Computed values

Q: What does r²SCAN + spin-orbit coupling + Boltzmann transport with a constant mean free path give for WAlB MAB phase (structure optimized with r2SCAN, axes chosen so that b > a > c) (remark: the same calculation in r2SCAN missed its lab check; a component's sign depends on the scattering that is assumed; so anisotropic that a polycrystal's value can lie far from the mean)?
A: The ordinary Hall effect (OHE) coefficient in a weak a-axis magnetic field at 295 K (negative for electrons) is -16.0 ×10⁻¹⁰ m³/C, the ordinary RH at 295 K (H ∥ b, low-field limit, negative if electron-like) is -6.86 ×10⁻¹⁰ m³/C, the weak-field ordinary Hall constant at 295 K for a c-axis field (positive if hole-like) is -12.3 ×10⁻¹⁰ m³/C and the directional mean of the ordinary Hall coefficient for ωcτ ≪ 1 at 295 K (RH < 0 for electrons) is -11.7 ×10⁻¹⁰ m³/C.

Q: What does r²SCAN+rVV10 + transition-state theory with a kT/h prefactor give for regular Hf–O bond near the interface between amorphous In₂O₃ and amorphous HfO₂ on top of it (2.0 Å into the amorphous HfO2 from interface 1, total charge 0, reaction: among the atoms of Hf-O + HF, a step that breaks O-H and forms O-H) (remark: one path at one site in one model; a more direct path may be much lower; not checked against measurements)?
A: The log10 kf (kf in s⁻¹, ZPE-corrected) at 125 °C is 4.0, the log10 kf (kf in s⁻¹, ZPE-corrected) at 400 °C is 7.9, the log10 of the ZPE-corrected reverse rate constant in s⁻¹ at 125 °C is 10.4 and the log10 of the ZPE-corrected reverse rate constant in s⁻¹ at 400 °C is 11.7.

Q: What does rev-vdW-DF2 give for the reaction SiH3I* → SiH2I* + H* on Si-terminated CoSi2(111) (remark: this method missed its lab check; the saddle is mainly another motion than the bond's breaking)?
A: The ETS − EIS, with the adsorbed reactant as initial state is 0.34 eV and the transition-state energy referenced to the vapour-phase reactant is -0.05 eV.

Task: estimate the HSE06 (partly with r²SCAN force constants) + T-matrix and Boltzmann transport result for P at the Al position (P_Al) in 2H-AlN (q = +2, defect density 1×10²⁰ cm⁻³, without phonon-carrier scattering) (remark: the same calculation in r2SCAN missed its lab check on dopants that give free carriers; the defect's scattering is probably a little low).
Answer: mean defect scattering rate of 2 THz phonons 0.048 ns⁻¹, mean defect scattering rate of 3 THz phonons 0.33 ns⁻¹, mean defect scattering rate of 4 THz phonons 1.3 ns⁻¹, mean defect scattering rate of 6 THz phonons 11 ns⁻¹, mean defect scattering rate of 8 THz phonons 55 ns⁻¹ and mean defect scattering rate of 12 THz phonons 66 ns⁻¹

Q: What does ωB97X-D3(BJ) give for gaseous Ru(cod)(CO)2 (name: dicarbonyl(1,5-cyclooctadiene)ruthenium)?
A: The shortest centre–ligand Ru–C bond distance is 1.872 Å, the longest center-to-ligand Ru–C distance is 2.362 Å, the θ_C-Ru-C is 91 degrees, the smallest C-Ru-cod angle is 122 degrees and the largest C-Ru-cod angle is 135 degrees.

Task: estimate the rev-vdW-DF2 result for atomic H on Cl-precovered Mo(110) (7.1 Cl/nm²) (1.12 nm² of surface per periodic cell).
Answer: net adsorbate charge (Bader partitioning of the electron density) -0.41 e, adsorbate-induced work function change 0.11 eV and highest harmonic vibrational frequency of the adsorbate 1242 cm-1

Q: What does PW6B95-D3(BJ)//ωB97X-D3(BJ) give for an intermediate of the gas-phase ligand exchange ZrF4 + Al(C2H5)3 → Zr(C2H5)F3 + Al(C2H5)2F (singlet, with both the old and the new bonds) (remark: not checked against measurements)?
A: The H(298 K) − ΣH(free reactants, 298 K) is -106.0 kJ mol⁻¹.

Task: estimate the HSE06 (partly with r²SCAN force constants) + T-matrix and Boltzmann transport result for Sn on Mg's site in MgO (Fm-3m) (charge +2, no free-carrier scattering, 1e20 defects/cm³) (remark: the same calculation in r2SCAN missed its lab check on dopants that give free carriers).
Answer: mode-averaged phonon scattering rate at 2 THz due solely to defect-induced mass disorder 2.3 ns⁻¹, mode-averaged phonon scattering rate at 3 THz due solely to defect-induced mass disorder 29 ns⁻¹, mode-averaged phonon scattering rate at 4 THz due solely to defect-induced mass disorder 370 ns⁻¹, mode-averaged phonon scattering rate at 6 THz due solely to defect-induced mass disorder 70 ns⁻¹, mode-averaged phonon scattering rate at 8 THz due solely to defect-induced mass disorder 29 ns⁻¹ and mode-averaged phonon scattering rate at 12 THz due solely to defect-induced mass disorder 21 ns⁻¹

Task: estimate the harmonic transition-state theory on r²SCAN+rVV10//rev-vdW-DF2 result for the reaction Si2Cl6* → 2 SiCl3* on Si-terminated C49-TiSi2(021) (axes a < c < b) (remark: the same calculation in rev-vdW-DF2 missed its lab check on barriers; only an estimate, as no saddle converged; further bonds break past the saddle).
Answer: base-10 logarithm of the forward reaction rate constant in s⁻¹ at 200 °C 3.2, base-10 logarithm of the forward reaction rate constant in s⁻¹ at 300 °C 4.7, base-10 logarithm of the forward reaction rate constant in s⁻¹ at 400 °C 5.8, base-10 logarithm of the per-site reverse rate constant in s⁻¹ at 300 °C and unit coverages -7.5 and log10 of the reactive sticking coefficient at 300 °C -8.5

Q: What does RPBE//r²SCAN+rVV10 give for the ligand transfer F* + Si(CH3)4 → CH3* + SiF(CH3)3, which hands CH3 to a top Hf atom (originally bonded to 6 F) on HfF₄ in amorphous form (simulation cell with a 1.39 nm² cross-section parallel to the surface) (remark: r2SCAN+rVV10 missed its lab check on barriers; one site of one small amorphous model; the barrier may be largely the molecule's release from another site)?
A: The activation energy from the adsorbed state is 1.63 eV, the transition-state energy relative to the separated reactants is 1.96 eV, the reverse activation barrier relative to the adsorbed products is 1.02 eV and the overall barrier including desorption (largest rise from any state to a later one) is 1.96 eV.

Task: estimate the ωB97M-V/SMD//B3LYP-D4 with 12 explicit outer waters result for HF binding to [TiO(H₂O)₅]²⁺ in water (giving [TiF(OH)(H₂O)₄]²⁺ + H₂O) (remark: not checked against measurements, and ωB97M-V/SMD's mean absolute error on binding constants is 1.8 log units; a structure keeps a stray imaginary mode).
Answer: log_10 K (25 °C) 6.0 and standard reaction free energy ΔG° at 25 °C -34.5 kJ mol⁻¹

Q: What does LAK give for TiGeSb (P4/nmm) (DFT-r2SCAN optimised crystal structure)?
A: The areal ballistic conductance for transport normal to the (001) plane is 0.252 ×10¹⁵ S/m², the areal ballistic conductance for transport normal to the (100) plane is 0.561 ×10¹⁵ S/m², the areal ballistic conductance for transport normal to the (110) plane is 0.483 ×10¹⁵ S/m², the areal ballistic conductance for transport normal to the (101) plane is 0.517 ×10¹⁵ S/m² and the areal ballistic conductance for transport normal to the (111) plane is 0.473 ×10¹⁵ S/m².